DFT results

## K4CuIn5Se10 (space group I-4, No. 82)
a symmetry test for polarity (on r2SCAN+rVV10's structure) results
intrinsic coercive electric field Ec: 0 MV/cm

## Bi6Mo2TeO18 (space group P1, No. 1)
a switching path (energies and Berry phases in r2SCAN) results
intrinsic coercive electric field Ec: 5.3 MV/cm